Simulation summary

Calculations on a neutral Au interstitial in KAuCdSe2 (P-1) (30-atom cell) with HSE06 (remark: doubtful: a missing or small moment may come from starting with too little spin, or none) yield a calculated widest gap near the Fermi level of 1.945 eV and a calculated gap between filled and empty levels of 0.000 eV.
With HSE06, we obtain for a neutral missing Se atom (site 2 of 5) in a sheet of NbMo4SSe9 (30-atom simulation cell) a density of states within about 0.4 eV of the Fermi level of 0.292 states/eV per atom.
With PBEsol, we obtain for a neutral missing Co atom in ErCoGa5 (P4/mmm) (relative to the pure elements, supercell of 28 atoms) (remark: doubtful) a formation energy of 1.69 eV.
Calculations on Cd substituting for Al in K3AlO3 (C2/m) (1 in 4) with HSE06 yield a substitution energy of 7.37 eV.
Calculations on Zn substituting for Ir in Mo3Ir (Pm-3n) (1 in 8) with r²SCAN+SOC yield a density of states within about 0.4 eV of the Fermi level of 0.960 states/eV per atom.
With r²SCAN+rVV10, we obtain for a (100)-oriented surface of MnAuO3 (P2_1/m) (13.3 Å thick layer) (remark: not the ground state) a work function of 5.62 eV.
With r2SCAN, we obtain for Sc4Pb3Ge5 (Cm) a density of states within about 0.4 eV of the Fermi level of 0.459 states/eV per atom, a shear modulus (Hill average) of 36.89 GPa, a Young's modulus (Hill average) of 94.34 GPa, a highest zone-centre vibration of the computed cell of 229.8 cm⁻¹, an energy of mixing from ScGe2 and ScPb2 in the Cmcm structure of 104.6 meV/atom and a Poisson's ratio (Hill average) of 0.279.
Calculations on RuPdGa2 (Cmmm) with PBEsol yield a volume of 13.8 Å³/atom.
Calculations on Ni5Cu (P4/mmm) with PBEsol yield a magnetic moment of 0.47 μB/atom.
With r²SCAN+rVV10, we obtain for a neutral missing Be atom in BeSe (P4/nmm) (Se-rich limit, 64-atom supercell) (remark: doubtful: it includes the strain energy of another functional's geometry) a formation energy of 1.72 eV.
Calculations on a neutral missing Mo atom (next to 2 Ti) in TiMo5Ir2 (P-4m2) (32-atom simulation cell) with PBEsol yield a density of states within about 0.4 eV of the Fermi level of 1.003 states/eV per atom.
With PBEsol, we obtain for Au2SnSb (R-3m) a volume of 22.5 Å³/atom.